Simulation summary

NiSi (MnP-type), (101) twin boundary, Cl on Ni site (substituting on the most compressed Ni site, one solute atom per 1.01 nm²) was studied in DFT-r2SCAN (remark: not checked against measurements; the solute relaxes over 1 Å off that site), where its segregation energy from a substitutional site in bulk NiSi (negative if bound) equals -2.46 eV.